Calculated properties

| Formula | Symmetry | Theory | Result |
|---|---|---|---|
| rhombohedral Bi2ZnMnO6 | R3 | r2SCAN+U | elastic constant (C11) 220 GPa; elastic constant (C12) 130 GPa; elastic constant (C13) 56.6 GPa; elastic constant (C33) 158 GPa; elastic constant (C44) 33.4 GPa; elastic constant (C14) 22.8 GPa |
| Ru-1212 (Ru-1212) | P4/mbm | DFT-r2SCAN | elastic constant (C11) 311 GPa; elastic constant (C12) 116 GPa; elastic constant (C13) 77.0 GPa; elastic constant (C33) 211 GPa; elastic constant (C44) 52.2 GPa; elastic constant (C66) 101 GPa |